We ran r2SCAN on TiV$_4$CrGa$_2$ intermetallic (space group R3m) and found that its maximum local moment m$_{max}$ is 3.00 μB and its saturation magnetization is 0.00 T.
When CaZr5C3 (space group P-3m1) is calculated with r2SCAN (remark: the magnetic order is undecided), the maximum local moment m$_{max}$ is 0.13 μB, the saturation magnetization is 0.02 T and the abs((N_↑ − N_↓)/(N_↑ + N_↓)) at E$_F$ is 10 %.